First-principles data

Task: estimate the hybrid DFT (HSE06) result for Se_{P} (next to 2 Al and 2 Ga) in GaAl₃P₂Sb₂ [Cm] (1 in 12).
Answer: calculated max. energy gap near E_F 1.093 eV and calculated energy separation between the highest filled and lowest empty states 0.000 eV

Q: What does hybrid DFT (HSE06) give for La₅LuO₉ [P3m1]?
A: The calculated max. energy gap near E_F is 5.307 eV and the calculated energy separation between the highest filled and lowest empty states is 5.307 eV.

Q: What does DFT (r2SCAN) give for Si_{N} (site 7 of 8) in GaAlN₂ [P3m1] (4.17% Si) (remark: doubtful: the moment doesn't fit the electron count, so bands are partly filled on this k-mesh)?
A: The calculated max. energy gap near E_F is 1.150 eV and the calculated energy separation between the highest filled and lowest empty states is 0.000 eV.

Task: estimate the GW (G0W0 from r²SCAN) result for P_{N} (6-fold site) in Mg₅ZnN₄ [Pmmn] (1 in 16).
Answer: calculated max. energy gap near E_F 1.955 eV and calculated energy separation between the highest filled and lowest empty states 1.955 eV